Task: estimate the r2SCAN+rVV10 result for a substitutional Co dopant (Co_Cr) (12-fold site) in A15 elemental chromium (1 out of 32).
Answer: substitution energy 0.15 eV

Q: What does r2SCAN+SOC give for tetragonal Mg2ScPd3 in No. 123?
A: The DOS within ~0.4 eV of EF is 0.425 states/eV per atom.

Q: What does DFT (r2SCAN) give for monoclinic MgAgInSe3 in No. 8?
A: The formation energy per atom is -0.83 eV/atom.

Q: What does DFT (LDA) give for a 2D form of monoclinic Sb6STe8 in No. 8 (1-layer-thick film) (remark: doubtful)?
A: The ionization energy is 5.21 eV.

Task: estimate the DFT (PBEsol) result for substitutional Sn on the Cr site (Sn_Cr) in AlB2-type chromium diboride (x_Sn = 5.56%) (remark: doubtful).
Answer: DOS within ~0.4 eV of EF 0.608 states/eV per atom, spin polarization near the Fermi level 24.43 %, net spin magnetic moment per cell 12.31 Bohr magnetons and maximum local spin moment 1.284 Bohr magnetons

Q: What does HSEsol give for substitutional S on the N site (S_N) in rhombohedral Ba6PdN in No. 148 (1 out of 4)?
A: The DOS within ~0.4 eV of EF is 0.814 states/eV per atom.

Task: estimate the rev-vdW-DF2 result for a thin film exposing the (110) face of Zr2NbIn (approximately 12 Å thick, with Sn on the outermost In sites).
Answer: DOS within ~0.2 eV of EF 1.188 states/eV per atom

Q: What does r2SCAN+D3(BJ) give for Nb3VS8 in Imm2 (remark: doubtful)?
A: The DOS within ~0.4 eV of EF is 0.347 states/eV per atom and the spin polarization near the Fermi level is -46.02 %.

Task: estimate the vdW-DF2 result for K2MnCl4Br2 in I4/mmm (remark: doubtful).
Answer: hole effective mass mh* harmonically averaged over directions 1.388 m₀

Task: estimate the DFT (PBEsol) result for triclinic VRuO3 in No. 2.
Answer: average volume per atom 9.8 Å³/atom

Task: estimate the DFT (r2SCAN) result for the (010) surface plane of monoclinic SrHOBr in No. 12 (thickness t = 6.4 Å).
Answer: E_surf 0.46 J/m2

Task: estimate the HSEsol result for the (110) surface plane of cubic Y2RuNi in No. 225 (thickness t = 7.1 Å) (remark: doubtful).
Answer: DOS within ~0.2 eV of EF 0.469 states/eV per atom

Task: estimate the SevenNet-l3i5 (machine-learned potential) result for orthorhombic Sc6TeSe in No. 38.
Answer: formation energy per atom -0.72 eV/atom

Q: What does DFT (LDA) give for the (010) surface plane of orthorhombic IrNi5 in No. 38 (thickness t = 6.4 Å)?
A: The E_vac − EF is 4.53 eV.

Task: estimate the DFT (PBEsol) result for substitutional Cl on the Te site (Cl_Te) (site 3 of 8) in monoclinic MgCd7Te8 in No. 8 (1 out of 24).
Answer: substitution energy 0.31 eV

Q: What does DFT (r2SCAN) give for trigonal Pb3Sn3S4Se2 in No. 156?
A: The lattice constant a is 4.207 Å and the c-axis length is 20.91 Å.

Task: estimate the MACE-MPA-0 (machine-learned potential) result for the (010) surface plane of monoclinic CoPdAu2Sn4 in No. 12 (thickness t = 4.1 Å).
Answer: E_surf 0.68 J/m2

Task: estimate the DFT (r2SCAN) result for the (110) surface of Ti3PN in Cmcm (6.0 Å film).
Answer: mean nearest-neighbor separation 2.082 Å, distance between the top and bottom atomic planes of the slab 5.069 Å and shortest interatomic distance d_min 1.946 Å

Q: What does DFT (r2SCAN) give for the (10-11) surface plane of hexagonal BaFe2H6 in No. 191 (thickness t = 12.3 Å)?
A: The distance between the top and bottom atomic planes of the slab is 11.41 Å and the shortest interatomic distance d_min is 1.652 Å.

Task: estimate the DFT (PBEsol) result for tetragonal Fe2Pt3Ni in No. 123.
Answer: lattice constant a 2.679 Å, c-axis length 11.04 Å, density 15.83 g/cm³, mean nearest-neighbor separation 2.637 Å and shortest interatomic distance d_min 2.630 Å

Task: estimate the DFT (r2SCAN) result for the (10-10) surface plane of hexagonal ScRhAs in No. 189 (thickness t = 5.7 Å).
Answer: DOS within ~0.2 eV of EF 0.545 states/eV per atom

Q: What does DFT (PBEsol) give for the (010) surface plane of monoclinic AuSn3Sb in No. 14 (thickness t = 8.9 Å)?
A: The DOS within ~0.2 eV of EF is 0.388 states/eV per atom.

Task: estimate the SevenNet-l3i5 (machine-learned potential) result for triclinic LaIn2ScO6 in No. 1.
Answer: ΔE_mix vs. R-3 In3ScO6 and R-3 La3ScO6 33.74 meV atom⁻¹

Task: estimate the hybrid DFT (HSE06) result for the (110) surface plane of cubic HfAu2Zn in No. 225 (thickness t = 6.9 Å).
Answer: calculated band gap Eg 0.00 eV

Q: What does hybrid DFT (HSE06) give for Ag substituting for Si in chalcopyrite MgSiAs2 in I-42d (1 in 16)?
A: The lattice constant a is 5.923 Å, the c-axis length is 10.78 Å, the ⟨d⟩ from the doped site to its 4 NNs is 2.567 Å and the ΔV_atom/V_atom is 0.926 %.

Task: estimate the DFT (LDA) result for orthorhombic AgAl3AsPTe2 in No. 24 (remark: doubtful: it includes the strain energy of another functional's geometry).
Answer: ΔE_mix vs. P-4m2 AgAl3As2Te2 and P-4m2 AgAl3P2Te2 0.489 meV atom⁻¹

Task: estimate the BEEF-vdW result for substitutional S on the O site (S_O) (5-fold site) in orthorhombic potassium metaniobate (KNbO3) in No. 38 (x_S = 16.7%).
Answer: calculated largest spacing between adjacent energy levels near the Fermi level 1.068 eV and calculated electronic gap between occupied and empty levels 1.068 eV

Task: estimate the PET-MAD-S 1.6 (machine-learned potential) result for tetragonal Ba4MgIn in No. 123.
Answer: lowest optical phonon frequency at Γ (imaginary shown as negative) 25.40 1/cm

Q: What does optB86b-vdW give for Pb substituting for In in CuInTe2 in I-42d (1 in 8) (remark: doubtful: it includes the strain energy of another functional's geometry)?
A: The substitution energy is 0.70 eV.

Q: What does r2SCAN+D3(BJ) give for a neutral Ga vacancy (site 2 of 3) in InGa3Te3S in P3m1 (32-atom cell) (remark: doubtful)?
A: The net spin magnetic moment per cell is 0.333 Bohr magnetons and the maximum local spin moment is 0.035 Bohr magnetons.

Task: estimate the HISS result for a thin film exposing the (100) face of Ru4Ni3 (slab thickness ca. 8 Å, Miller indices {221} in the underlying cubic lattice, Ir substitution at the outermost Ru positions).
Answer: DOS within ~0.2 eV of EF 0.747 states/eV per atom

Task: estimate the r2SCAN+D3(BJ) result for a neutral vacant C site (Va_C) (site 2 of 3) in trigonal NbTi5C6 in No. 164 (48-atom supercell, elemental reference states) (remark: doubtful: it includes the strain energy of another functional's geometry).
Answer: defect formation energy 1.31 eV